Crystal & Space group & Case & Functional & Remark & Result \\
\hline
interstitial O in amorphous Ga-Zn oxide (Ga:Zn = 1:1) & - & charge -2, as an oxide ion, with O bonded to Ga at 1.86 Å, Ga at 1.86 Å, Zn at 1.95 Å & r2SCAN meta-GGA & a learned potential made the glass & maximum harmonic wavenumber ν̃_max of the defect atoms, host held fixed 715 1/cm; Bader partial charge on that oxygen -1.33 e \\
bond-breaking step CH3OH* → CH2OH* + H* on fluorine-precovered iridium (211), 12.8 F nm⁻² & - & 1.09 nm² cell & optB88-vdW//rev-vdW-DF2 & the same calculation in rev-vdW-DF2 missed its lab check on clean surfaces' barriers & forward activation barrier from the adsorbed reactant 0.76 eV; reverse activation energy relative to the separately adsorbed products 0.42 eV; transition-state energy relative to that on the clean surface, both referenced to the gas phase -0.56 eV \\
dissociation of adsorbed RhH(PF3)4 to adsorbed RhH(PF3)3 and PF3 on the Rh(111) surface with NH preadsorbed at a coverage of 5.7 nm⁻² & - & 1.57 nm² cell & harmonic transition-state theory on r2SCAN+rVV10//rev-vdW-DF2 & the same calculation in rev-vdW-DF2 missed its lab check on clean surfaces' barriers; an adsorbed state may be short-lived; the slab's lower magnetic state isn't used; may be too fast, as any rise to the separated fragments isn't counted & log10 of the rate constant of the forward reaction in s⁻¹ at 200 °C 10.9; log10 of the rate constant of the forward reaction in s⁻¹ at 300 °C 11.2; log10 of the rate constant of the forward reaction in s⁻¹ at 400 °C 11.4 \\
Mo1 P1 & P-6m2 & F_i, under 1 bar each of HF and H2, if no compound forms & PBEsol on rescaled r2SCAN geometries & not checked against measurements & base-10 logarithm of the solid solubility of fluorine at 100 °C in atoms per matrix atom -57.8; base-10 logarithm of the solid solubility of fluorine at 400 °C in atoms per matrix atom -34.3; base-10 logarithm of the solid solubility of fluorine at 800 °C in atoms per matrix atom -23.4 \\
w-AlN & - & Zn_Al, charge 0, spin 1/2, about C3v symmetry, nucleus: Al with 4 N at 1.89 to 1.90 Å, 2.89 Å from the atom with the most spin & PBEsol on HSE06 geometries & - & aluminum-27 nuclear quadrupole coupling eQV_zz/h 1.53 MHz; local spin population from Voronoi analysis -0.001 electrons \\
amorphous In-Ga oxide (In:Ga = 1:5) & - & Ga atom (bonded to 6 O; to 5 O without the defect; 2.26 Å from the defect) at interstitial H (charge -1; as a hydroxyl; nearest metals Ga at 2.2 Å, Ga at 2.3 Å, Ga at 2.3 Å, Ga at 2.6 Å and Ga at 2.7 Å) & LAK on r2SCAN geometries & such values missed their lab check; a learned potential made the glass; metals trap two of the electrons, and in HSE06 such forms are almost never as stable as charge +1; includes a lasting rearrangement of the glass & C_Q (e²qQ/h) of ⁷¹Ga 17.9 MHz \\
one N atom on free-standing graphene with a 21.8° tilt boundary of pentagons and heptagons & - & - & HSE06-D3(BJ) on r2SCAN+rVV10 geometries & r2SCAN+rVV10 missed the one such barrier measured; bonds of the sheet break open; partly strain, at r2SCAN+rVV10's lattice constant & energy at the permeation saddle point (free-atom limit taken as zero) -1.06 eV; energy at the penetration saddle point, ½ N2 reference 3.81 eV; transition-state energy for passing through, relative to an adatom on the pristine sheet -0.66 eV \\
ordered Hf0.5Zr0.5O2 & Pc & Y_Zr-Ti_Hf associate, polar orthorhombic phase, Hf and Zr in alternate (001) planes, charge 0, spin 1/2, about C1 symmetry, nucleus: O with 2 Hf at 2.02 to 2.19 Å and 1 Zr at 2.16 Å, 4.96 Å from the atom with the most spin & r2SCAN on HSE06 geometries & a lower, rearranged state exists & ¹⁷O quadrupolar coupling constant C_Q 1.61 MHz; local spin population from Voronoi analysis 0.030 electrons \\
single Ni atom adsorbed on Au(111) & - & - & transition-state theory on PBEsol with r2SCAN+rVV10's prefactor & the same calculation in r2SCAN+rVV10 missed its lab check on barriers & k_hop per path along the easiest direction (T = 25 °C) 7.7e+09 s⁻¹; k_hop per path along the easiest direction (T = 100 °C) 2.6e+10 s⁻¹; k_hop per path along the easiest direction (T = 250 °C) 1e+11 s⁻¹ \\
N1 Ti1 & Fm-3m & close-packed A-type ledge, whose riser is a square microfacet, on the (111) face (titanium termination), unreconstructed, one layer high, from the vicinal (335) surface with terraces 9.5 Å wide, second lowest-energy edge termination in PBEsol at midway chemical potentials, whose least coordinated atom is Ti with 3 neighbours, with 0.33 more N atoms per period than the crystal and its terraces would have & DFT (PBEsol) & such dipoles came out smaller than the few measured ones & step-induced dipole moment μ per edge repeat (μ > 0 lowers the work function) 0.455 D \\
ZnEt2 adsorbed on fluorinated monoclinic ZrO2(001), with 7.5 bridging F per nm² & - & coverage 0.93 per nm², intact & r2SCAN+rVV10 & not checked against measurements & ΔE_ads (negative means binding) -1.22 eV \\
rutile SnO2 & P42/mnm & Nb on Sn's site next to a vacancy of Sn, in its lowest form at each charge & DD-r2SCAN & the supercell may bias an open shell's anisotropy; not checked against measurements & P_min (q = -2, E_F at VBM), lowest principal value of the elastic dipole tensor P_ij (P > 0 for expansion) 1.7 eV; elastic dipole tensor, middle principal component, q = -2, E_F at VBM, positive if the defect expands the lattice 6.9 eV; elastic dipole tensor, max. principal value (q = -2, E_F at VBM, > 0 for expansion) 15.1 eV \\
aqueous etching reaction in which HF acts with HCl to split the Si–N bond of Si(NHSiH3)F2-NHSiH3 (a model cluster for Si3N4) & - & 3 further explicit waters, etchant at 1 mol/L, its parts already together, associative path & ωB97M-V/C-PCM//B3LYP-D4 & this method missed its lab check; the change with temperature is unreliable; ωB97M-V's Si-N barriers are far below those from measured etch rates & base-10 logarithm of the per-bond Eyring rate in s⁻¹ at 80 °C and a pre-associated etchant concentration of 1 mol L⁻¹ 4.1 \\
Nb/Nb(110), single adatom at a close-packed step & - & - & DFT (PBEsol) & - & nearest-neighbor Nb distance at the step foot 2.52 Å; q_Bader at the step foot -0.12 e; absolute Hirshfeld spin moment at the foot of the step 0.00 μ_B \\
CdTe (F-43m) with Al on 6.25% of the Cd sites (9.0×10²⁰ cm⁻³) & - & periodic array of neutral dopants, at the undoped r2SCAN+rVV10 lattice, no spin-orbit coupling & HSE06 on r2SCAN geometries & not checked against measurements & doped-to-undoped band velocity ratio at the Fermi surface, corrected for supercell band folding 1; retained spectral weight (unfolded band, Fermi surface) 88 %; Al character of the band at the Fermi surface 7.7 %; fraction of the band on the replaced host atom prior to doping, at the Fermi surface 3.4 % \\
a-In–Ga–Zn–O with cation ratio In:Ga:Zn = 10:1:1 & - & hydroxyl's H at interstitial H (charge +1) & LAK on r2SCAN geometries & such values missed their lab check, which had only other elements; a learned potential made the glass; some sites aren't minima in HSE06; some sites include a lasting rearrangement of the glass & arithmetic mean of the ²H C_Q magnitudes at 28 sites 0.236 MHz; ²H nuclear quadrupole coupling constant C_Q (absolute value, minimum over 28 sites) 0.107 MHz; maximum magnitude of the ²H quadrupolar coupling constant C_Q over 28 sites 0.301 MHz; 1σ variation over 28 sites in the unsigned ²H NMR quadrupolar coupling C_Q 0.052 MHz; magnitude of the ²H quadrupole coupling constant C_Q (e²qQ/h), mean of 6 sites whose O bonds to 2 In 0.264 MHz; avg. absolute ²H QCC (C_Q, 7 sites, attached O bonded to 2 In + 1 Zn) 0.233 MHz \\
4H-SiC & P6_3mc & Be_Si-B_Si associate, 4H polytype, charge -1, C1 symmetry, local vibrational mode: the 3rd highest of 3, mostly of atoms other than the defect's B and Be, in a phonon gap & RPBE at r2SCAN's lattice & its lab check passed, but had no case like this & ω_harm 700 1/cm \\
reaction Ru(tmm)(CO)3* → Ru(CO)3* + tmm* on Al-terminated RuAl(100) precovered with 3.1 CH3CH(CH2)CH3 per nm² & - & 1.61 nm² cell, tmm: trimethylenemethane & harmonic transition-state theory on RPBE//rev-vdW-DF2 & only an estimate, as no saddle converged; may be too fast, as any rise to the separated fragments isn't counted; the reactant is unbound in this method, so this means little & log10 of the rate constant of the forward reaction in s⁻¹ at 200 °C -19.3; log10 of the rate constant of the forward reaction in s⁻¹ at 300 °C -13.7; log10 of the rate constant of the forward reaction in s⁻¹ at 400 °C -9.8 \\
SiMe3(NHSiMe3) adsorbed on Si(100)-(2×1), with one F on each dimer atom & - & coverage 0.85 per nm², intact & r2SCAN+rVV10 & - & Bader net charge on the adsorbed molecule or its fragments 0.06 e; vacuum energy level shift on adsorption -0.15 eV \\
HfSSe/SnS2 heterobilayer (top/bottom) in AbC/AcB stacking, upper layer Se-Hf-S bottom to top & - & sites lettered from the bottom, anions in capitals, strained to a common lattice & r2SCAN+rVV10 & not checked against measurements & theoretical VBM–CBM gap 0.9 eV \\
CH3C(CH2)NH on the mixed hafnium/nitrogen-terminated HfN (100) surface & - & - & rev-vdW-DF2 & - & shortest interfacial C–Hf bond, adsorbate C to surface Hf 2.50 Å; shortest interfacial N–Hf bond, adsorbate N to surface Hf 2.25 Å; max. C-C bond length (adsorbate) 1.51 Å; intramolecular C–N bond length of the adsorbed species 1.34 Å \\
H interstitial near the amorphous La2O3/amorphous SiO2 interface & - & 4.0 Å into the amorphous La2O3 from interface 1, bonded to 1 La + 1 O at charge +1, bonded to 3 La at charge -1 & HSE06 hybrid DFT & one site in one model; the H stays a proton, with its electrons on the stack's own atoms; a charge may be bound only by the small cell; this method missed its lab check & one third of the trace of the 139La hyperfine tensor A, atom with the most spin, charge state 0 154.9 MHz \\
gas-phase ligand exchange Ir(Me-amd)(CO)2 + SiH3N(CH3)2 → Ir(N(CH3)2)(CO)2 + SiH3N(C(CH3)(NCH3))(CH3) & - & Me-amd: N,N'-dimethylacetamidinate & ωB97M-V//ωB97X-D3(BJ) & - & ratio of the Eckart tunneling-corrected to the uncorrected rate constant for the highest TS at 100 °C 1; ratio of the Eckart tunneling-corrected to the uncorrected rate constant for the highest TS at 200 °C 1; ratio of the Eckart tunneling-corrected to the uncorrected rate constant for the highest TS at 300 °C 1; ratio of the Eckart tunneling-corrected to the uncorrected rate constant for the highest TS at 400 °C 1 \\
Pt & Fm-3m & free-standing (111) slab, 1.13 nm thick,, 5 atomic layers, with 7.5 H atoms/nm² adsorbed in an ordered layer on the top face, 300 K, current along [1-21] & PBEsol + non-self-consistent spin-orbit coupling & not checked against measurements & ballistic Landauer conductance per unit width at μ − E_F = -0.2 eV 21.0 G₀/nm; ballistic Landauer conductance per unit width at μ − E_F = -0.1 eV 22.4 G₀/nm; ballistic Landauer conductance per unit width at μ − E_F = +0.1 eV 17.3 G₀/nm; ballistic Landauer conductance per unit width at μ − E_F = +0.2 eV 16.1 G₀/nm \\
cubic BN & - & v_B-C_N associate, charge 0, spin 1, about C3v symmetry, nucleus: N with 4 B at 1.56 to 1.58 Å, 2.47 Å from the atom with the most spin, mean of 3 alike & DD-PBE0 on HSE06 geometries & - & ¹⁴N isotropic hyperfine coupling constant 2.85 MHz; ¹⁴N dipolar HFCC A_dip (A∥ = A_iso + 2A_dip) 1.11 MHz; C_Q(¹⁴N) 0.23 MHz; local spin population from Voronoi analysis 0.034 electrons \\
amorphous indium-zinc oxide (1:5 In:Zn) & - & Zn atom (bonded to 4 O and 1 H; to 4 O without the defect; 1.79 Å from the defect) at an O vacancy with one H 2.3 Å away (charge -1; as H on metal; the missing O was bonded to 1 In and 4 Zn; the metals nearest to the vacant site are Zn at 1.5 Å, Zn at 1.7 Å, Zn at 2.0 Å, Zn at 2.4 Å and In at 2.4 Å) & LAK on r2SCAN geometries & such values missed their lab check; a learned potential made the glass; it may ionize in a larger cell; metals trap two of the electrons, and in HSE06 such forms are almost never as stable as charge +1 & ⁶⁷Zn quadrupolar coupling constant C_Q 16.6 MHz \\
the reaction AlH(CH3)Cl* → AlHCl* + CH3* on Al-terminated Ni2Al3(10-11) & - & - & rev-vdW-DF2 & - & d(Al–C) at the transition state for the bond being cleaved 2.79 Å; transition-state imaginary-mode wavenumber with immobile slab atoms, sign dropped 45 1/cm; net adsorbate charge at the transition state from Bader analysis -1.40 e; ΔZPE‡ (forward) -0.04 eV \\
an O vacancy near the interface of amorphous HfO2 on amorphous Al2O3 & - & 0.1 Å into the amorphous Al2O3 from interface 1, at a site bonded to 1 Al + 2 Hf & HSE06 hybrid DFT & one site in one model; one charge is only metastable; the glass itself may hold the carrier; the defect moves or rebonds away from this site; a nearby site is lower; a lower state of another sort isn't counted; a lower structure may be missing; this method missed its lab check & (+2/+1) charge transition level above the a-HfO2 VBM 5.86 eV; (+2/+1) charge transition level below the CBM of amorphous HfO2 -0.31 eV; (+2/+1) charge transition level above the a-Al2O3 VBM 6.01 eV; (+2/+1) charge transition level below the CBM of amorphous Al2O3 -0.57 eV \\
gas-phase dissociative electron attachment e⁻ + SbH2(OSiMe3) → SbH2 + OSiMe3⁻ & - & - & PBE0-D3(BJ)//ωB97X-D3(BJ) & not checked against measurements & thermochemical reaction threshold ΔE(0 K) 0.53 eV \\
amorphous indium-zinc oxide (1:3 In:Zn) & - & O atom (bonded to 1 In and 3 Zn; 2.96 Å from the defect) at an O vacancy holding one H (charge +1; as H on metal; the missing O was bonded to 4 Zn; nearest metals Zn at 1.9 Å, Zn at 2.0 Å, Zn at 2.1 Å, Zn at 2.7 Å and Zn at 3.4 Å) & r2SCAN meta-GGA & such values missed their lab check; a learned potential made the glass & C_Q (e²qQ/h) of ¹⁷O -1.92 MHz; asymmetry parameter η of the electric field gradient tensor 0.43 \\
bare Cu2O(111) & - & Cl atom (bonded to Si, and to Cu of the surface) of intact adsorbed SiMe3Cl, coverage 0.81 per nm² & r2SCAN ΔSCF on r2SCAN+rVV10 geometries & not checked against measurements; another termination may be more stable; the surface is metastable, as it has a lower form; includes a rearrangement of the slab; at best metastable, as a reacted form is lower & core-level shift (CLS) of Cl 2p3/2 with respect to Cl bound to Si in the free chlorotrimethylsilane molecule 0.26 eV; initial-state part of the Cl 2p3/2 shift (relative to Cl bonded to Si in gaseous SiMe3Cl) 2.23 eV; final-state (screening) part of the Cl 2p3/2 shift (relative to Cl bonded to Si in gaseous SiMe3Cl) -1.97 eV \\
clean InAs(110) & - & C atom (in C2H5; bonded to 3 H and C) of the adsorbed product of the step ZnEt2 → ZnEt* + Et*, coverage 0.64 per nm² & r2SCAN on r2SCAN+rVV10 geometries & the product may have lower forms & ground-state q_Bader(C) 0.04 e; QTAIM charge of C in the presence of the core hole, including the hole's charge -1.08 e; Bader electrons gained by the adsorbate upon core-hole creation (overestimates the charge transfer) 0.24 \\